DFT results

Formula; Symmetry; Case; Theory; Result
C4H12F4O2S2Ge2; P-1; pressurized to 4.5 GPa; DFT-HSE06; computed band gap 5.38 eV
Pt2Mo-type VNi2; -; -; SevenNet-l3i5 (machine-learned potential); E_form -0.26 eV/atom
Fe1 Se1 Te1; P2/m; -; PET-OMat-S (machine-learned potential); E_form -0.22 eV/atom
ordered Cd0.5Zn0.5S; P-4m2; under biaxial strain of +1.6% in the (110) plane; vdW-DF-cx; computed minimum direct band gap 1.454 eV
ZrFeCoGa; F-43m; -; optPBE-vdW; E_form -0.38 eV/atom
Ga5 In2 P7; R3m; uniaxial strain ∥ [0001]: +3%; DFT-HSE06; computed band gap 1.55 eV
In5GaSe6; Cm; +1% biaxial strain in the (001) plane; PET-OMAD-S+D3(BJ) (machine-learned potential); V/N 26.9 Å³/atom
ordered YAs0.5Sb0.5; R-3m; -; RPA@r²SCAN; E_form -1.55 eV/atom